DFT results

diamond cubic Si in Fd-3m, interstitial Cl, charge 0, spin 1/2, about C2 symmetry by r2SCAN on HSE06 geometries (remark: the cell is far too small for this state; sensitive to the k-mesh) -> sum of Cl atomic spin populations 0.01 electrons, sum of Si atomic spin populations 1.00 electrons